hydroxylated (101) surface of α-cristobalite SiO₂, 4.9 OH nm⁻², all single silanols, reaction O-HfCl3* + HCOOH → O-HfCl2(O2CH)* + HCl (co-reactant's ligand exchange; following O-H* + HfCl4 → O-HfCl3* + HCl; the grafted Hf is bonded to one O and one OH of the surface), 1.63 nm² cell by transition-state theory on ωB97M-V//r2SCAN+rVV10 (remark: r2SCAN+rVV10 missed its lab check on barriers; the products lie above the transition state; the saddle may be that of another motion) => log10 k (s⁻¹) for barrier crossing from the adsorbed state, 400 °C 5.9